First-principles data

NpOs2Si2 (I4/mmm, no. 139), Pt_{Os}, 1 in 10 by PBEsol → substitution energy -0.95 eV
SrZn2O3 (Immm), Hg substituting for Zn, 1 in 18 by r2SCAN → substitution energy 3.38 eV